Formula & Space group & Functional & Calculated minimum vertical gap between the valence and conduction bands [eV] & Calculated E$_g$^SOC [eV] \\
\hline
triclinic F5 Rb1 Sb1 & P1 & r2SCAN & 4.29 & 3.79 \\
triclinic C$_{12}$H$_{20}$OS$_4$ & P-1 & HSE06 & 3.93 & 3.91 \\